Cr3Si-type V3Ni by LDA (VWN) -> electronic DOS in a window of about ±0.4 eV centered on the Fermi energy 1.348 states/eV per atom
Co2ZnSi [Fm-3m] by DFT-PBEsol -> softest optical mode frequency at q = 0 (negative if unstable) 232.5 cm⁻¹
BaAuZn2Ga [I4mm] by optB88-vdW -> electronic DOS in a window of about ±0.4 eV centered on the Fermi energy 0.492 states/eV per atom
(0 0 1)-oriented HgPb2Br4 surface [C2/m], 21.7 Å thick layer by DFT (LDA) -> VBM depth below vacuum 6.71 eV